Computed values

## Cu in Fm-3m, adsorbed atomic Cl on the (111) surface, unreconstructed, with the A step (close-packed, with a square microfacet), on the vicinal (557) surface with terraces 12.4 Å wide, one Cl per 7.6 Å of step, with Cl at the step, bonded to 2 Cu of the step's edge and 1 Cu of the terrace
PBEsol results
remark: not checked against measurements
relative energy ΔE with respect to the most favorable terrace site: -0.29 eV